Calculated properties

According to DFT (PBEsol), SiGeS4 (space group Pc) (2 + 2 superlattice) has a mean electron mass of 0.95 m_e.
At the rev-vdW-DF2 level, In2As2TeSSe4 (space group P3m1) (1 + 1 superlattice) (remark: doubtful: the gap is so narrow that the bands may be inverted) shows a mean electron mass of 0.23 m_e.